Simulation summary

Calculations on MgZn₂S₃ [Pmn2₁] with DFT-PBEsol yield an electron effective mass m* of 0.20 m₀.
Calculations on HfSnCl8 [P2] (-3% uniaxial strain along [100]) with DFT-PBE (remark: doubtful) yield an electron effective mass m* of 3.45 m₀.
Calculations on InGaSSe [Pm] (-0.75% [100] uniaxial strain) with PBE+D3(BJ) yield an electron effective mass m* of 0.12 m₀.
Calculations on Li₂TaNbO₆ [C2/m] with vdW-DF (remark: doubtful) yield an electron effective mass m* of 3.62 m₀.